First-principles data

formula & symmetry & case & functional & remark & result \\
\hline
amorphous multicomponent oxide with In, Ga and Zn cations in a mole ratio of 3:1:1 & - & O atom (bonded to 2 In and 1 Ga at 1.83 to 2.09 Å), non-defective cell, melt-quench realization 7 & LAK on r2SCAN geometries & such values missed their lab check; a learned potential made the glass & quadrupole coupling C_Q of ¹⁷O 5.00 MHz \\
hydroxylated (101) face of α-cristobalite SiO$_{2}$ with 4.9 OH nm⁻² present as single silanols & - & band of the symmetric Si-O stretch of O bonded to two Si (mixed with the symmetric Si-O stretch of O bonded to C and Si; skeletal bend at Si bonded to four O; one mode per cell) at the reacting site after the step O-H* + Si(nPr)(OMe)3 → O-Si(OMe)3* + C3H8, computational cell 1.6 nm² in area & rev-vdW-DF2 & the product may have lower forms & mean length of the stretching bonds 1.626 Å \\
HBr* → Br* + H* on Si-terminated Mo$_{3}$Si(110) with 7.4 Br/nm² preadsorbed & - & slab area 1.35 × 10⁻¹⁴ cm² per cell & RPBE//rev-vdW-DF2 & the layer rearranges into a higher form than its reference, and a lower one may exist; it binds differently on the clean surface & energy of the transition state less that on the clean surface, both relative to the gas 1.43 eV \\
elementary step Al(CH$_{3}$)$_{3}$* → Al(CH$_{3}$)$_{2}$* + CH$_{3}$* on IrAl(110) (Al/Ir termination) precovered with 2.9 PF$_{3}$ per nm² & - & slab area 1.02 × 10⁻¹⁴ cm² per cell & rev-vdW-DF2 & this method missed its lab check on clean surfaces' barriers; no saddle, as the path falls straight to the products & energy of the proposed path's top relative to the gas-phase reactant -1.29 eV \\
one HF molecule on free-standing monolayer h-BN with a triangular 16-atom hole (ten B and six N) whose 12 rim atoms are replaced by O & - & two-sided asymmetry of the relaxed defect, with one side defined as upper & HSE06-D3(BJ) on r2SCAN+rVV10 geometries & r2SCAN+rVV10 missed its lab check on the few such cases measured & adsorption energy (in its physisorption well on the upper side, negative if bound) -0.350 eV; adsorption energy (in its physisorption well on the way out below, negative if bound) -0.310 eV \\
C & Fd-3m, #227 & substitutional N impurity next to a substitutional Sn impurity ($\mathrm{N_{C}}$–$\mathrm{Sn_{C}}$), most favourable atomic arrangement for each defect charge & HSE06 hybrid DFT & - & relaxation volume (charge 0) 17.7 Å³; slope of the formation energy with tensile biaxial strain in the (001) plane (charge 0, minimum over orientations) -992 meV/%; slope of the formation energy with tensile biaxial strain in the (001) plane (charge 0, maximum over orientations) -754 meV/%; slope of the formation energy with tensile strain under uniaxial stress along [110] (charge 0, minimum over orientations) -570 meV/%; slope of the formation energy with tensile strain under uniaxial stress along [110] (charge 0, maximum over orientations) -351 meV/% \\
a-InGaO (In:Ga = 1:2) & - & Ga atom (bonded to 4 O; 3.12 Å from the defect) at an O vacancy holding one H (charge -1; as H on metal; the missing O was bonded to 2 In and 1 Ga; nearest metals In at 1.6 Å, Ga at 1.8 Å, In at 2.5 Å, Ga at 3.1 Å and Ga at 3.3 Å) & r2SCAN meta-GGA & not checked against measurements; a learned potential made the glass; metals trap two of the electrons, and in HSE06 such forms are almost never as stable as charge +1; without the cell's charged background, about 0.2 eV higher per unit of positive charge; with the core hole its sign may differ & initial-state Ga 1s binding-energy shift (relative to its element's mean in the defect-free film) -0.12 eV; initial-state Ga 1s binding-energy shift (relative to the same atom without the defect) 0.03 eV \\
Ge(111), with one H on each top Ge atom & - & etch step (*Ge)GeBr3 + Br(g) → *Ge• + GeBr4(g) (Br• breaking the last Ge-Ge back bond; once the site has reacted with 2 HBr), 1.25 nm² cell & RPBE//r2SCAN+rVV10 & not checked against measurements; without the halogen atom's spin-orbit coupling & adsorption energy before reaction (negative if bound) -0.22 eV; reaction energy (from the separated reactants to the separated products) -2.33 eV \\
hydroxyl-covered (0001) face of alpha-Al$_{2}$O$_{3}$ with 15.3 bridged OH groups/nm² & - & band of the O-H stretch of hydrogen-bonded OH bonded to two Al and Ru (the higher in wavenumber of 2 such; one mode per cell) at the reacting site after the step O-H* + Ru(EtCp)2 → O-Ru(EtCp)* + EtCpH, computational cell 1.4 nm² in area & r2SCAN+rVV10 & such values missed their lab check in r2SCAN+rVV10; the product may have lower forms; rough for a hydrogen-bonded group & anharmonic wavenumber (Morse estimate) 3421 cm-1 \\
wz-Al$_{0.75}$Sc$_{0.25}$N with Si and compensating vacancies on 6.25% and 2.08% of the cation lattice sites, respectively & - & (0001) film under 0% biaxial strain, one quasirandom Al$_{32}$Sc$_{12}$Si$_{3}$N$_{48}$ supercell, lowest of the unconstrained polarization-reversal paths found, 48 f.u. reversed & r2SCAN meta-GGA & not checked against measurements & switching barrier 69.5 meV per formula unit \\
ZrB2 & P6/mmm & Ir migration by the interstitial mechanism & r2SCAN meta-GGA & not checked against measurements & migration barrier (within the (001) plane) 3.72 eV; upper bound on the migration barrier (in all three dimensions) 4.20 eV; energy of the true interstitial above the lowest form, where it takes a host atom's site 3.60 eV; migration barrier as a true interstitial, never resting on a host atom's site 0.52 eV \\
Ta(110) surface, no adsorbates or surface termination groups & - & reaction Ti(NMe2)3* → Ti(NMe2)2* + NMe2* (further dissociation; following Ti(NMe2)4 → Ti(NMe2)3* + NMe2*; the grafted Ti is bonded to three Ta of the surface), slab model with a 1.23 nm² lateral cell & r2SCAN+rVV10 & not checked against measurements; the starting surface has a lower form & reaction energy (to the product, at the best site found) 0.04 eV \\
4H-SiC & - & Cl-on-C substitution next to a P-on-Si substitution ($\mathrm{Cl_{C}}$–$\mathrm{P_{Si}}$), 4H polytype, charge +2, Cs symmetry, local vibrational mode: the highest of 3, mostly of atoms other than the defect's P, in a phonon gap & HSE06 at r2SCAN's lattice & its lab check passed, but had no case like this & harmonic wavenumber 711 cm-1 \\
a single Ga adatom on Fe(100) & - & - & r2SCAN+rVV10 & this method missed its lab check on barriers & hopping diffusion barrier in the easiest direction 0.922 eV; barrier for exchange with a surface atom 1.037 eV \\
clean AlN(0001)-2×2 with Al adatoms & - & reaction Si2H6(g) → SiH3* + SiH3* (dissociative adsorption; SiH3 goes to the Al adatom and SiH3 to the Al rest atom) at an adatom and the nearest rest atom (bare Al and bare Al), 1.00 nm² cell & r2SCAN+rVV10 & the saddle may be that of another motion & change in the cell's outward dipole (at the transition state, from the surface before the step) 0.21 e Å \\
monoclinic ZrO$_{2}$ & - & Si-on-Zr substitution next to an O-site vacancy ($\mathrm{Si_{Zr}}$–$\mathrm{V_{O}}$), charge -1, spin 1/2, on the O site with 3 Zr at a mean 2.09 Å, about C1 symmetry, nucleus: Zr with 6 O at 2.03 to 2.31 Å and 1 Si at 2.77 Å, 2.77 Å from the atom with the most spin & HSE06 hybrid DFT & the isotropic part is numerically unsure by about 3 MHz; the isotropic part lacks core polarization & isotropic ⁹¹Zr hyperfine coupling a -9.80 MHz \\